r2SCAN+rVV10 run on germanium monoxide (space group Pca21), calculated at 300 K finished: lattice thermal conductivity within one 100 nm grain (a) = 6.2 W/(m K), lattice thermal conductivity within one 100 nm grain (b) = 1.7 W/(m K), lattice thermal conductivity within one 100 nm grain (c) = 12 W/(m K)